DFT results

cubic lithium bismuthide, -2.25% uniaxial strain along [111], other dimensions held; PBE+D3(BJ); lowest zone-center optical phonon frequency (negative if imaginary): 209.5 1/cm
TlAlPAs (space group R3m); PET-OMat-S (machine-learned potential); lowest zone-center optical phonon frequency (negative if imaginary): 27.95 1/cm
monoclinic NbHf₃Se₈ (space group C2/m); PET-MAD-S 1.6 (machine-learned potential); lowest zone-center optical phonon frequency (negative if imaginary): 33.15 1/cm
rhombohedral Cd₄KP₃ (space group R-3m); PET-OMAD-S (machine-learned potential); lowest zone-center optical phonon frequency (negative if imaginary): 36.72 1/cm
Sc2O3 (space group R-3c), on the lattice of In2O3; PBEsol; lowest zone-center optical phonon frequency (negative if imaginary): 151.9 1/cm; mean high-frequency relative permittivity: 4.865; direction-averaged n(0): 2.206; birefringence (n_e − n_o): -0.078 [experimental value: unstrained Sc2O3 (Ia-3): electronic permittivity = 4 (from n squared), refractive index = 1.994 (at 589 nm)]
MnTi2SnO6 (space group R3); CHGNet 0.3.0 (machine-learned potential); lowest zone-center optical phonon frequency (negative if imaginary): 91.28 1/cm
trigonal Zn₂SeTe (space group P3m1), +3% uniaxial strain along [0001]; PBE+D3(BJ); lowest zone-center optical phonon frequency (negative if imaginary): 45.11 1/cm
Ga2PAs (space group P3m1), -3% biaxial strain in the (10-10) plane, other dimensions held; GFN1-xTB (tight binding); lowest zone-center optical phonon frequency (negative if imaginary): 50.20 1/cm
cubic HgAg₂Si (space group F-43m); PET-MAD-S 1.6 (machine-learned potential); lowest zone-center optical phonon frequency (negative if imaginary): -95.09 1/cm
monoclinic WTa₃ZrC₅ (space group Cm); MACE-MPA-0 (machine-learned potential); lowest zone-center optical phonon frequency (negative if imaginary): 57.57 1/cm
Al3Ir (space group P63/mmc); PBE; lowest zone-center optical phonon frequency (negative if imaginary): 103.6 1/cm
Cu2InAlO4 (space group C2/m); SevenNet-0+D3(BJ) (machine-learned potential); lowest zone-center optical phonon frequency (negative if imaginary): 99.61 1/cm